Simulation summary

| Formula | Space group | System | Theory | Remark | Result |
|---|---|---|---|---|---|
| Pca2₁ ZrO₂ | - | (011) film with εxx = εyy = -1% in the film plane, monodomain, index 1 for the long axis, index 3 for the polarization direction relative to fluorite | GGA-PBEsol | not checked against measurements | elastic constant C44 82 GPa; elastic constant C55 90 GPa; elastic constant C66 127 GPa |
| β-Si₃N₄ | - | As at the N position, N site with 3 Si ligands, mean bond length 1.74 Å, net spin moment 1 μB when the charge is -1 and 0 μB when it is -2, metastable geometry at charge -1 | r2SCAN + one-dimensional multiphonon theory with HSE06 coupling | one charge is never the lowest (negative U); depends on where the coupling is taken; such values missed their lab check badly, and real capture can be far faster | direct multiphonon capture cross-section at 300 K (electron capture at charge -1) 5.1e-19 cm² |
| gas-phase dissociative electron attachment e⁻ + Hf(OMe)4(PH3) → Hf(OMe)3(PH3)⁻ (as loosely held pieces) + OCH3 | - | - | PBE0-D3(BJ)//ωB97X-D3(BJ) | not checked against measurements | thermochemical threshold energy at 0 K 4.52 eV |
| vacuum-separated HfO₂ (100) slab containing 6 cation layers and constructed from the monoclinic structure (space group P21/c) | - | peroxide-type oxygen adsorption on both sides, 1 O per side per 27 Å² cell | r2SCAN on r2SCAN+rVV10 geometries | not checked against measurements | surface energy (mean of both faces, relative to the crystal and free O2 at 0 K) 2.26 J/m2; energy relative to the bulk monoclinic (P21/c) phase and free O2 at 0 K 640.7 meV per cation; energy change from the bare film (per O added as a peroxide, taking up O2, negative if favorable) 0.508 eV; magnitude of the difference between its faces' vacuum levels 0.92 eV |
| diamond cubic Si | Fd-3m | complex of a substitutional Sn atom and a monovacancy, charge -1, spin 1/2, about C2h symmetry, nucleus: Si with 3 Si at 2.34 to 2.40 Å and 1 Sn at 2.81 Å, 3.8 Å from the atom with the most spin, mean of 2 alike | HSE | sensitive to the k-mesh; rough, as it's sensitive to the k-mesh; the isotropic part lacks core polarization | principal ²⁹Si hyperfine value (smallest in size) 59.8 MHz; principal ²⁹Si hyperfine value (middle in size) 60.2 MHz; principal ²⁹Si hyperfine value (largest in size) 74.3 MHz |
| alpha-Al₂O₃ | - | Mo at the Al position, charge state +3, free-carrier scattering neglected, defect concentration 1 × 10²⁰ cm⁻³, directionally averaged | r2SCAN + T-matrix and Boltzmann transport | this method missed its lab check on dopants that give free carriers; the defect's scattering is probably a little low; may not be converged in the phonon mesh | lattice thermal conductivity at 300 K (with only the defect's force-constant change) 30.2 W/(m K) |
| thermal ALD of IrSi on Si-terminated IrSi(011) (axes b < a < c) from Ir(EtCp)(cod), then Si2H6 | - | doses: 10 Pa for 2 s then 100 Pa for 10 s, with 5 s purges, cod: 1,5-cyclooctadiene | a mean-field microkinetic model on rev-vdW-DF2 (worse than guessing on published processes) | this model missed its lab check; growth from the precursor alone may be false; the model has no sink for the precursor's carbon, so any that stays limits growth; no growth of IrSi, with solid C favoured; that may be false, as this functional puts deposition too far uphill | net Ir growth per cycle (300 °C) 0.00 atoms/nm²; net Si growth per cycle (300 °C) 0.00 atoms/nm²; net Ir growth per cycle (400 °C) 0.00 atoms/nm²; net Si growth per cycle (400 °C) 0.00 atoms/nm² |
| 3C-SiC | F-43m | interstitial B | r2SCAN with HSE06 band edges | a lower state may be missing; an unsure finite-size correction; such peaks were too low in GaN | emission peak if radiative (hole capture at charge +2) 0.64 eV |
| bond-breaking step that turns adsorbed CoI₂ into adsorbed CoI plus iodine adatom on Al/Co-terminated CoAl(110) | - | - | harmonic transition-state theory on optB88-vdW//rev-vdW-DF2 | the same calculation in rev-vdW-DF2 missed its lab check on barriers; the program warned about an electronic state | log10 of the backward rate constant in s⁻¹ (300 °C, per site at unit coverages) 7.9 |
| α-cristobalite SiO₂(101) surface with 4.9 single silanol groups per nm² | - | cell's unreacted O-H bonds (2, held in place) around the step O-H* + Hf(OMe)4 → O-Hf(OMe)3* + MeOH, in-plane cell area of 1.6 nm² | PBEsol Born charges | not checked against measurements; rough, from few k-points | summed infrared intensity of their stretches (before the step, field normal to the surface) 12 km/mol |
| P42/nmc tetragonal ZrO₂:(Gd,F), Gd on 12.5% of cation sites, F on 6.25% of anion sites | - | relaxed lattice parameters and positions (zero stress), one Zr₂₈Gd₄O₆₀F₄ SQS, no configurational averaging | r²SCAN | the same calculation in r2SCAN+rVV10 missed its lab check; the tetragonal cell is distorted, and is tetragonal only on average | mean static permittivity (at fixed strain) 43.6; lowest principal static permittivity (at fixed strain) 21.0; middle principal static permittivity (at fixed strain) 51.4; highest principal static permittivity (at fixed strain) 58.5 |
| CuAl₂ | I4/mcm | (100) slab, outer planes as cut: Cu2/Al2/Al2/Cu2 at depths of 0.0/1.0/2.1/3.0 Å, axes: 6.0 × 6.0 × 4.9 Å | RPBE//rev-vdW-DF2 | not checked against measurements | surface energy (at mid-range chemical potentials) 1.41 J/m2 |